DFT results

Q: What does optB88-vdW//rev-vdW-DF2 give for the reaction AlI* → Al* + I* on Al-terminated θ-CuAl2(001) (remark: the same calculation in rev-vdW-DF2 missed its lab check)?
A: The forward barrier Ea,fwd, referenced to the adsorbed reactant is 0.05 eV and the transition-state energy relative to the gas-phase reactant is -1.81 eV.

Q: What does optB88-vdW//r2SCAN+rVV10 give for an inhibitor layer of butyltrihydroxysilane (bound by Si(nBu)(OH)3 + OH* → SiC4H11O3* + H2O) on amorphous HfO2 with 6.7×10¹⁴ OH/cm² (1.19 nm² cell) (remark: r2SCAN+rVV10 missed its lab check on layers' densities and losses; one patch of a glass that a learned potential made; sensitive to the site; some protons have moved)?
A: The θ_sat, until sites run out or further molecules gain over 1.3 eV less than the first is 4.2 molecules per nm².

Task: estimate the LAK ΔSCF on r2SCAN geometries result for an O atom (bonded to 1 Ti at 1.92 Å and 2 Zr at 2.01 to 2.07 Å; 1.9 Å into the orthorhombic Hf0.5Zr0.5O2 from the electrode's outer plane that the polarization points away from) in a stack of o-Hf0.5Zr0.5O2 layer with TiN(111) contacts on both sides and a surplus of 5.6 O atoms per nm² (remark: atoms' shifts narrowly missed their lab check; one small model of the interface; the oxide has a head-to-head domain wall; the oxide's binding energies are probably too high).
Answer: BE(O 1s) from the Fermi level after calibration against a single measured line 530.28 eV

Task: estimate the r2SCAN result for decohesion at a (111) layer of beryllium atoms substituting for silicon in Si (Fd-3m, cubic) (1.95 Be per nm² or 1 per 4 primitive cells of the plane, neutral cell, cut between atomic planes 2.36 Å apart, with Be on the relaxed surface after cleaving).
Answer: net Bader charge of beryllium 1.48 e, closest Be-Si contact 2.143 Å and z(Be) − z(topmost host atom) -0.82 Å

Q: What does transition-state theory on r2SCAN+rVV10 give for the reaction [C4H9S]* + Hf(NO3)4 → NO3* + [C4H9S]Hf(NO3)3 at a full inhibitor layer of butanethiol (bound by BuSH → C4H9S* + ½ H2; 6.1 per nm²), less one molecule per cell, on pristine Cu(111) (1.48 nm² cell, gas at 10 Pa) (remark: not checked against measurements; from a constrained structure, not a true saddle; the adsorbed precursor is ionized, so this holds only at about one per cell; the products lie above the transition state; with estimated vibrations)?
A: The log10 of the net rate per site in s⁻¹ at 150 °C, for this reaction in the absence of competing ones is -12.7, the log10 of the net rate per site in s⁻¹ at 250 °C, for this reaction in the absence of competing ones is -9.9 and the log10 of the net rate per site in s⁻¹ at 350 °C, for this reaction in the absence of competing ones is -8.3.

Q: What does PBEsol give for Cu diffusion along the Σ5 (210)[001] symmetric tilt grain boundary in fcc Al (remark: the same calculation in r2SCAN missed its lab check)?
A: The activation energy for diffusion along [001] (including any defect formation energy) is 0.77 eV, the activation energy for diffusion along [1-20] (including any defect formation energy) is 1.06 eV, the activation energy in the easiest direction minus the bulk value is -0.57 eV and the difference between grain-boundary and bulk activation energies plus segregation energy (lowest-barrier direction) is -1.18 eV.

Task: estimate the RPBE//r2SCAN+rVV10 result for the reaction C4H9S* → C4H8 + SH* at a full inhibitor layer of butanethiol (bound by BuSH → C4H9S* + ½ H2; 5.7 per nm²) on pristine Ru(0001) (1.57 nm² cell) (remark: r2SCAN+rVV10 missed its lab check on layers' densities and losses; the product isn't quite the equation's).
Answer: reaction energy ΔE, products in the adsorbed state 0.43 eV and reaction energy ΔE, products fully separated -0.19 eV

Q: What does transition-state theory on rev-vdW-DF2//r2SCAN+rVV10 give for p-toluidine adsorbed on methylated amorphous SiO2 with 2.8 Si-CH3/nm² and 1.4 OH/nm² (model of SiOCH) (1.45 nm² cell, gas at 10 Pa) (remark: not checked against measurements; one patch of a glass that a learned potential made; the slab may have a lower form)?
A: The log10 of the fractional coverage of physisorbed or chemisorbed intact molecules in equilibrium with the gas at 250 °C, not counting reactions is -5.4.

Task: estimate the ωB97M-V//ωB97X-D3(BJ) result for MoBr(CO)2⁻(g) → MoBr(CO)⁻(g) + CO(g) (remark: not checked against measurements).
Answer: reaction energy for dissociation at 0 K 2.11 eV

Task: estimate the CCSD(T)//ωB97X-D3(BJ) result for the gas-phase dissociative electron attachment e⁻ + GeMe2F2 → GeMeF2⁻ + CH3 (remark: not checked against measurements).
Answer: Eth (thermochemical, 0 K) 1.07 eV

Task: estimate the r2SCAN result for O vacancy in amorphous In–Zn–O with a cation ratio In:Zn of 2:1 (168-atom sample no. 6) (remark: a learned potential made the glass; not checked against measurements).
Answer: percolation barrier for migration, referenced to the deepest site, charge +2 0.94 eV

Task: estimate the PBE0-D3(BJ) on r2SCAN+rVV10 geometries result for the reaction Si-O + H2O → Si-OH + H-O of one molecule with one Si-O bond in amorphous ZrSiO4 (at one 1.67 Å bond picked as typical, with the attacked Si bonded to 4 O, and the leaving O to 1 Si and 2 Zr at angles of 126° and 129° to the bond) (remark: a learned potential made the glass).
Answer: calculated band gap at Γ of the host cell before the molecule is added 6.26 eV and calculated supercell band gap at Γ with the unreacted molecule nearby 6.37 eV

Q: What does PBEsol give for As substituting for Si at the coincidence interface of C54 TiSi2(001) with Ti-terminated TiN(111) (one solute atom per 1.38 nm², matched at 7:19 surface cells, rotated by 4.2°, TiN strained by -3.1% and -3.6%, with a the shortest axis and c the longest) (remark: not checked against measurements; an idealized interface, with no sites tried inside the TiN; the host has moments that may be an artifact; the interface was relaxed in a higher electronic state)?
A: The segregation energy at the most stable site, relative to a substitutional site in bulk TiSi2 (negative = favorable segregation) is -0.38 eV.

Q: What does PBE0-D3(BJ)/SMD//B3LYP-D4 give for the aqueous cleavage of the Si-N bond of Si(NH2)2(OH)-NHSiH3 (a cluster model of silicon nitride) by water (helped by NH4⁺) (3 further explicit waters, etchant at 1 mol/L, associative path) (remark: this method missed its lab check; ωB97M-V's Si-N barriers are far below those from measured etch rates)?
A: The ΔG‡ at 25 °C (maximum rise in G from the reactants or any prior minimum) is 43.6 kJ mol⁻¹ and the per-bond log10 TST rate (rate in s⁻¹) for 1 M etchant at T = 25 °C is 5.2.

Q: What does r2SCAN-D4/SMD//B3LYP-D4 give for the aqueous Si(OSiH3)3-OH + H2SO4 reaction (Si–O cleavage, SiO2 cluster model) (3 further explicit waters, etchant at 1 mol/L, its parts already together, associative path) (remark: this method missed its lab check)?
A: The ΔG(separated reactants → reactant complex) at 25 °C is 19.9 kJ mol⁻¹, the relative Gibbs energy of TS1 (Si-O bond forming and H transfer, 25 °C, separated reactants taken as zero) is 77.5 kJ mol⁻¹, the Gibbs free energy of the intermediate (adduct) relative to the separated reactants at 25 °C is 67.2 kJ mol⁻¹, the Gibbs free energy of TS2 (Si–O bond cleavage with H transfer) relative to the separated reactants at 25 °C is 69.0 kJ mol⁻¹ and the ΔGPC relative to isolated reactants (T = 25 °C) is 19.3 kJ mol⁻¹.

Task: estimate the ωB97M-V//ωB97X-D3(BJ) result for the reaction InF3(g) → InF2(g) + F(g) (remark: not checked against measurements).
Answer: dissociation energy at 0 K 4.35 eV

Task: estimate the ωB97X-D3(BJ) result for gaseous In(NCO)2⁻ (singlet, anion of: bis(isocyanato)indium).
Answer: zero-point vibrational energy (ZPVE) 0.671 eV, smallest harmonic wavenumber 18 cm-1 and largest harmonic wavenumber 2280 cm-1

Q: What does PBE0-D3(BJ)//ωB97X-D3(BJ) give for the exchange reaction IrCl(CO)3(g) + Al(CH3)3(g) → Ir(CH3)(CO)3(g) + Al(CH3)2Cl(g) (remark: not checked against measurements)?
A: The H(products) − H(reactants) at 298 K is -54.9 kJ mol⁻¹.

Q: What does ωB97M-V//ωB97X-D3(BJ) give for the gas-phase dissociative electron attachment e⁻ + TeH(OSiMe3) → TeH + OSiMe3⁻ (remark: not checked against measurements)?
A: The Eth (thermochemical, 0 K) is -0.31 eV.

Task: estimate the harmonic transition-state theory on optB88-vdW//rev-vdW-DF2 result for RhCl(CO)2(ads) → Rh(CO)2(ads) + Cl(ads) on the Rh(111) surface (remark: the same calculation in rev-vdW-DF2 missed its lab check on barriers).
Answer: log10 of the forward rate coefficient in s⁻¹ at 200 °C 10.1, log10 of the forward rate coefficient in s⁻¹ at 300 °C 10.5, log10 of the forward rate coefficient in s⁻¹ at 400 °C 10.8, log10 of the reverse rate constant in s⁻¹ at 300 °C, per site at unit coverages 9.7 and log10 of the reaction probability per gas-surface collision at 300 °C 0.0

Q: What does r2SCAN with half a core hole give for an O atom (neighbours Zn at 2.08 Å (which has 4 O), In at 2.11 Å (5 O), In at 2.23 Å (6 O), In at 2.25 Å (5 O)) in In-Zn-O in the amorphous phase (In:Zn at. ratio 1:1) (defect-free, quenched sample 2, 1 eV broadening, energy scale calibrated to ZnO's measured peak) (remark: not checked against measurements; a learned potential made the glass)?
A: The maximum cross-section σ_max of the 1st of 3 O K-edge absorption peaks is 1.10 Mb, the σ_peak (O K-edge, 2nd of 3 peaks) is 0.92 Mb and the σ_peak (O K-edge XAS, peak 3 of 3) is 0.55 Mb.

Task: estimate the HSE06 on r2SCAN geometries result for a Ga atom (bonded to 4 O; 2.91 Å from the defect) at interstitial H (charge -1; as a hydroxyl; nearest metals In at 2.5 Å, Ga at 2.6 Å, Ga at 2.7 Å, In at 2.8 Å and Ga at 2.9 Å) in non-crystalline InGaZnO4 (remark: such values missed their lab check; a learned potential made the glass; metals trap two of the electrons, and in HSE06 such forms are almost never as stable as charge +1).
Answer: C_Q(⁷¹Ga) 17.5 MHz

Task: estimate the r2SCAN result for a titanium-for-silicon substitution next to an oxygen-for-carbon substitution (Ti_Si–O_C) in 4H-SiC (P63mc, hexagonal) (4H polytype, charge 0, Cs symmetry, atom: the defect's O, with 2 Si and 1 Ti as neighbours) (remark: the ground state's spin is unsure).
Answer: on-site force constant along the stiffest axis (all other atoms fixed) 32.2 eV/Å², on-site force constant along the intermediate principal axis (all other atoms fixed) 18.0 eV/Å² and minimum principal value of the onsite force-constant tensor Φii (all other atoms clamped) 5.98 eV/Å²

Q: What does B2GP-PLYP-D3(BJ)//ωB97X-D3(BJ) give for the reaction HfCl(NH3)(g) → Hf(NH3)(g) + Cl(g) (remark: not checked against measurements)?
A: The dissociation energy at 0 K is 5.66 eV.